Computed values

| Crystal | Case | Method | Remark | Switching barrier [meV per formula unit] |
|---|---|---|---|---|
| wurtzite AlN with Zn on 8.33% of the cation sites and Ta on 4.17% of the cation sites | stress-free, one quasi-random Al42Zn4Ta2N48 cell, lowest unconstrained path found for polarization reversal in 48 formula units | r2SCAN | not checked against measurements | 83.0 |
| wurtzite Ga0.75Sc0.25N doped with 4.17% Gd on the cation sites | stress-free, one quasi-random Ga34Sc12Gd2N48 cell, lowest unconstrained path found for polarization reversal in 48 formula units | LDA | not checked against measurements | 85.9 |